pristine NiAl(110), surface Al atom (bonded to 6 Ni and 4 Al, and to N of the adsorbate; level with the adsorbate-free surface's top heavy atom; one of 2 alike) beside adsorbed atomic N, surface coverage 1.08 nm⁻²
functional: r2SCAN+rVV10
remark: a bond of the surface opens
distance from Al to its nearest bonded Ni neighbour: 2.47 Å
maximum bond distance r_max(Al–Ni): 2.65 Å
Al-Al bond length (min): 2.79 Å
Al-Al bond length (max): 3.00 Å
distance from surface Al to the bonded N atom of the adsorbate: 1.94 Å